[LDA] ordered InP₀.₅As₀.₅(11-20) (P3m1), 4.2 Å thick film: γ_surf = 0.56 J/m²